Computed values

- 2H-WTe2: r²SCAN+rVV10 enthalpy of formation -0.08 eV atom⁻¹; vs measured: WTe2 (Pmn21): formation enthalpy = -38 kJ/mol (single crystal, 298.15 K, fluorine combustion calorimetry)
- PtSe (#166): rev-vdW-DF2 enthalpy of formation -0.27 eV atom⁻¹
- CaSi2C2 (R-3m): HSE06 enthalpy of formation -0.15 eV atom⁻¹
- Os4GaGe3 (#146): r²SCAN+rVV10 enthalpy of formation 0.08 eV atom⁻¹
- Hf2AlC MAX phase (#194): r2SCAN enthalpy of formation -0.77 eV atom⁻¹
- In5Ta5O4(CN2)F20 (#8): HSE06 enthalpy of formation -2.63 eV atom⁻¹
- brownmillerite-type Sr2Fe2O5 (#46): r2SCAN enthalpy of formation -2.40 eV atom⁻¹; vs measured: formation enthalpy = -509.6 kcal/mol (298 K)
- Na2BaO (#139): r2SCAN enthalpy of formation -1.36 eV atom⁻¹
- A15 W3Si (Pm-3n): r2SCAN enthalpy of formation -0.05 eV atom⁻¹
- Cu2In3Ge (#115): r2SCAN enthalpy of formation 0.00 eV atom⁻¹
- Nb3O7F (#8): HSE06 enthalpy of formation -2.78 eV atom⁻¹
- La3ThSi8 (#191): r2SCAN enthalpy of formation -0.66 eV atom⁻¹